First-principles data

We ran hybrid DFT (HSE06) on ordered In0.5Al0.25Ga0.25S (Cm, #8) (remark: doubtful: it includes the strain energy of another functional's geometry) and found that its ΔE_mix vs. Ima2 InAlS2 and Ima2 InGaS2 is 1.593 meV per atom.